Calculated properties

Ga3NPAs [Cm], (010) slab, 7.3 Å thin film by MACE-MPA-0 (machine-learned potential) -> surface formation energy 0.52 J m-2
PdTe2 [Pa-3], (001) slab, 10.2 Å thin film by PBEsol (remark: doubtful: it includes the strain energy of another functional's geometry) -> surface formation energy 0.48 J m-2